First-principles data

| compound | space group | theory | result | experimental value |
|---|---|---|---|---|
| Fe3O2F4 | C2/m | r2SCAN+U | pressure derivative of the band gap -5.8 meV/GPa; theoretical bandgap volume deformation potential α_V 0.81 eV; theoretical V(∂E_g^dir/∂V) 0.69 eV; volume scaling exponent of the magnetic moment 0.12; bulk modulus B 139 GPa | - |
| NaSn₂(PO₄)₃ | R3̄c | DFT (r2SCAN) | pressure derivative of the band gap 89.0 meV/GPa; theoretical bandgap volume deformation potential α_V -9.93 eV; theoretical V(∂E_g^dir/∂V) -9.93 eV; bulk modulus B 112 GPa | - |
| K₃LaSb₂O₆ | P3̄m1 | DFT (r2SCAN) | pressure derivative of the band gap 7.4 meV/GPa; theoretical bandgap volume deformation potential α_V -0.28 eV; theoretical V(∂E_g^dir/∂V) -0.06 eV; bulk modulus B 37.8 GPa | - |
| BaSr3O4 | Cmmm | DFT (r2SCAN) | pressure derivative of the band gap -27.4 meV/GPa; theoretical bandgap volume deformation potential α_V 2.41 eV; theoretical V(∂E_g^dir/∂V) 2.41 eV; bulk modulus B 88.0 GPa | - |
| Na4MoO2N2 | P-1 | DFT (r2SCAN) | pressure derivative of the band gap 45.8 meV/GPa; theoretical bandgap volume deformation potential α_V -2.43 eV; theoretical V(∂E_g^dir/∂V) -2.57 eV; bulk modulus B 53.2 GPa | - |
| double half-Heusler Ti₂Ni₂InSb | - | DFT (r2SCAN) | pressure derivative of the band gap 3.9 meV/GPa; theoretical bandgap volume deformation potential α_V -0.53 eV; theoretical V(∂E_g^dir/∂V) -0.53 eV; bulk modulus B 134 GPa | - |
| Ag₂GeTeO₆ | P3̄1c | DFT (r2SCAN) | pressure derivative of the band gap -1.9 meV/GPa; theoretical bandgap volume deformation potential α_V 0.22 eV; theoretical V(∂E_g^dir/∂V) 0.22 eV; bulk modulus B 114 GPa | - |
| Mg₆MnSe₈ | Fm3̄m | DFT (r2SCAN) | pressure derivative of the band gap -22.5 meV/GPa; theoretical bandgap volume deformation potential α_V 1.30 eV; theoretical V(∂E_g^dir/∂V) 0.97 eV; volume scaling exponent of the magnetic moment 0.34; bulk modulus B 58.1 GPa | - |
| CuTi₂O₂(PO₄)₂ | P2₁/c | DFT (r2SCAN) | pressure derivative of the band gap 16.9 meV/GPa; theoretical bandgap volume deformation potential α_V -1.86 eV; theoretical V(∂E_g^dir/∂V) -1.63 eV; volume scaling exponent of the magnetic moment 0.03; bulk modulus B 110 GPa | - |
| Sr₂Mn(OH)₆ | P2₁/c | r2SCAN+U | pressure derivative of the band gap 51.7 meV/GPa; theoretical bandgap volume deformation potential α_V -2.79 eV; theoretical V(∂E_g^dir/∂V) -2.89 eV; volume scaling exponent of the magnetic moment 0.01; bulk modulus B 54.0 GPa | - |
| Cs₃Nb₂Br₉ | P6₃/mmc | r2SCAN+rVV10 | pressure derivative of the band gap -31.0 meV/GPa; theoretical bandgap volume deformation potential α_V 0.50 eV; theoretical V(∂E_g^dir/∂V) 0.42 eV; volume scaling exponent of the magnetic moment 0.13; bulk modulus B 16.2 GPa | - |
| Ni₆OF₁₁ | P1 | r2SCAN+U | pressure derivative of the band gap -34.1 meV/GPa; theoretical bandgap volume deformation potential α_V 4.19 eV; volume scaling exponent of the magnetic moment 0.05; bulk modulus B 123 GPa | - |
| ZnIn₂Te₂Se₂ | C2 | r2SCAN+rVV10 | pressure derivative of the band gap 24.0 meV/GPa; theoretical bandgap volume deformation potential α_V -0.82 eV; theoretical V(∂E_g^dir/∂V) -0.82 eV; bulk modulus B 34.1 GPa | - |
| TaC₂H₆SeCl₅ | Cmc2₁ | r2SCAN+rVV10 | pressure derivative of the band gap -80.2 meV/GPa; theoretical bandgap volume deformation potential α_V 0.87 eV; theoretical V(∂E_g^dir/∂V) 0.87 eV; bulk modulus B 10.8 GPa | - |
| Hg₂Mo₂O₇ | P1̄ | DFT (r2SCAN) | pressure derivative of the band gap -112 meV/GPa; theoretical bandgap volume deformation potential α_V 4.14 eV; theoretical V(∂E_g^dir/∂V) 3.73 eV; bulk modulus B 37.0 GPa | - |
| SrAg₂GeS₄ | Pmn2₁ | r2SCAN+rVV10 | pressure derivative of the band gap 27.7 meV/GPa; theoretical bandgap volume deformation potential α_V -1.13 eV; theoretical V(∂E_g^dir/∂V) -2.75 eV; bulk modulus B 40.9 GPa | - |
| Cs₃(B₁₂H₁₂)Br | R3̄m | DFT (r2SCAN) | pressure derivative of the band gap 126 meV/GPa; theoretical bandgap volume deformation potential α_V -1.87 eV; theoretical V(∂E_g^dir/∂V) -2.05 eV; bulk modulus B 14.9 GPa | - |
| AgGaO(SeO₄) | C2/c | DFT (r2SCAN) | pressure derivative of the band gap 6.7 meV/GPa; theoretical bandgap volume deformation potential α_V -0.58 eV; theoretical V(∂E_g^dir/∂V) -0.96 eV; bulk modulus B 86.2 GPa | - |
| CuS₂O₇ | P1̄ | DFT (r2SCAN) | pressure derivative of the band gap -46.8 meV/GPa; theoretical bandgap volume deformation potential α_V 1.63 eV; volume scaling exponent of the magnetic moment -0.01; bulk modulus B 34.7 GPa | - |
| ordered Mg₀.₅Zn₀.₅TeO₃ | C2/c | DFT (r2SCAN) | pressure derivative of the band gap -68.2 meV/GPa; theoretical bandgap volume deformation potential α_V 3.37 eV; theoretical V(∂E_g^dir/∂V) 3.79 eV; bulk modulus B 49.4 GPa | - |
| P | Amm2 | r2SCAN+rVV10 | pressure derivative of the band gap -263 meV/GPa; theoretical bandgap volume deformation potential α_V 4.34 eV; theoretical V(∂E_g^dir/∂V) 2.08 eV; bulk modulus B 16.5 GPa | P (red): bulk modulus 10.9 GPa (298 K) |
| Ca₄Bi₆O₁₃ | Amm2 | DFT (r2SCAN) | pressure derivative of the band gap -20.5 meV/GPa; theoretical bandgap volume deformation potential α_V 1.28 eV; bulk modulus B 62.5 GPa | - |
| Cu2MgMn3O8 | P4332 | r2SCAN+U | pressure derivative of the band gap 11.4 meV/GPa; theoretical bandgap volume deformation potential α_V -1.92 eV; theoretical V(∂E_g^dir/∂V) -1.93 eV; volume scaling exponent of the magnetic moment 0.91; bulk modulus B 168 GPa | - |
| TlBa2(OH)7 | C2/c | DFT (r2SCAN) | pressure derivative of the band gap 37.9 meV/GPa; theoretical bandgap volume deformation potential α_V -1.66 eV; theoretical V(∂E_g^dir/∂V) -1.78 eV; bulk modulus B 43.8 GPa | - |
| Ca5Sb3F | I4/mcm | r2SCAN+rVV10 | pressure derivative of the band gap -50.7 meV/GPa; theoretical bandgap volume deformation potential α_V 2.24 eV; bulk modulus B 44.1 GPa | - |
| K₂CuP₂O₇ | P4̄2₁m | DFT (r2SCAN) | pressure derivative of the band gap -3.1 meV/GPa; theoretical bandgap volume deformation potential α_V 0.15 eV; theoretical V(∂E_g^dir/∂V) 0.08 eV; volume scaling exponent of the magnetic moment 0.02; bulk modulus B 47.6 GPa | - |
| Ni2In-type Rb₂S | - | r2SCAN+rVV10 | pressure derivative of the band gap 192 meV/GPa; theoretical bandgap volume deformation potential α_V -3.98 eV; theoretical V(∂E_g^dir/∂V) -3.98 eV; bulk modulus B 20.8 GPa | - |
| ordered Mg₀.₅Zn₀.₅Se | Pnma | r2SCAN+rVV10 | pressure derivative of the band gap 83.7 meV/GPa; theoretical bandgap volume deformation potential α_V -3.56 eV; theoretical V(∂E_g^dir/∂V) -3.56 eV; bulk modulus B 42.5 GPa | - |
| MgAu₂F₈ | P2₁/c | DFT (r2SCAN) | pressure derivative of the band gap -31.6 meV/GPa; theoretical bandgap volume deformation potential α_V 0.70 eV; theoretical V(∂E_g^dir/∂V) 0.89 eV; bulk modulus B 22.2 GPa | - |
| CsCN₅ | P2₁/c | DFT (r2SCAN) | pressure derivative of the band gap -29.7 meV/GPa; theoretical bandgap volume deformation potential α_V 0.57 eV; theoretical V(∂E_g^dir/∂V) 0.52 eV; bulk modulus B 19.3 GPa | - |
| K₂HfF₆ | C2/c | DFT (r2SCAN) | pressure derivative of the band gap 12.4 meV/GPa; theoretical bandgap volume deformation potential α_V -0.59 eV; theoretical V(∂E_g^dir/∂V) -0.46 eV; bulk modulus B 47.4 GPa | - |
| AgC₂N₃ | Pnma | r2SCAN+rVV10 | pressure derivative of the band gap -105 meV/GPa; theoretical bandgap volume deformation potential α_V 2.12 eV; theoretical V(∂E_g^dir/∂V) 1.87 eV; bulk modulus B 20.2 GPa | - |